We ran DFT-r2SCAN on CoPt4Cu5 (P-1, #2) and found that its net moment is 0.3 μB/atom.
We ran r2SCAN+U on CsCeCo2F8 (R-3, #148) and found that its net moment is 0.0 μB/atom.
When Sc6Mg2N (Fm-3m, #225) is calculated with DFT-r2SCAN, the net moment is 0.0 μB/atom.
We ran DFT-r2SCAN on FePt3 (Pmmm, #47) and found that its net moment is 1.1 μB/atom. When FePt3 (disordered, Fm-3m) is measured, the saturation moment per atom is 1 μB (disordered by plastic deformation, 24.9 at.% Fe).
When Sr8NiPd2 (C2/m, #12) is calculated with r2SCAN+rVV10, the net moment is 0.0 μB/atom.
When YScGe (I4/mmm, #139) is calculated with DFT-r2SCAN, the net moment is 0.3 μB/atom.
When Ni2CoV2O8 (Cmce) is calculated with r2SCAN+U, the net moment is 0.5 μB/atom.
We ran DFT-r2SCAN on VPd9In2 (P4/mmm, #123) and found that its net moment is 0.0 μB/atom.
When Fe2Sn(PO4)3 (R-3c, #167) is calculated with r2SCAN+U, the net moment is 0.0 μB/atom.
We ran DFT-r2SCAN on CaMnSi (P4/nmm) and found that its net moment is 0.0 μB/atom.
When TiCoAl2 (P4/mmm, #123) is calculated with DFT-r2SCAN, the net moment is 0.0 μB/atom.
When V4Co5 (I4/mmm) is calculated with DFT-r2SCAN, the net moment is 0.0 μB/atom.